compound & system & functional & remark & result \\
\hline
low-density a-InGaZnO$_{4}$ model with ρ = 5.53 g·cm⁻³ & O atom (neighbours Ga at 1.85 Å (which has 3 O), Ga at 1.86 Å (5 O), Zn at 2.00 Å (4 O); 2.99 Å from the defect) at an O vacancy (charge +1; the missing O was bonded to 1 In and 2 Ga; nearest metals Ga at 1.7 Å, In at 2.2 Å, Ga at 2.5 Å, Zn at 3.0 Å and Ga at 3.5 Å) & HSE06 on r²SCAN geometries & not checked against measurements; a learned potential made the glass; it may ionize in a larger cell; this form is never the stable one in HSE06 & ¹⁷O isotropic hyperfine coupling constant -50.3 MHz; smallest-magnitude ¹⁷O A-tensor principal component -39.3 MHz; intermediate-magnitude principal component of the oxygen-17 hyperfine interaction -39.7 MHz; ¹⁷O hyperfine tensor eigenvalue of greatest magnitude -71.9 MHz \\
SiO$_{2}$ in non-crystalline form & one HCl molecule, in the ring of 8 Si and 8 O forming one cell's limiting constriction, whose centre lies 2.03 Å from the nearest atom of the undistorted network, shortest contact 1.91 Å for H···O & PBE0-D3(BJ) on r²SCAN+rVV10 geometries & not checked against measurements; a learned potential made the glass & permeation activation energy E$_{P}$ (maximum along the most favorable pathway through the glass, measured from the free gas) 1.22 eV; bottleneck energy of the easiest diffusion path through the glass, relative to the most stable site 1.67 eV \\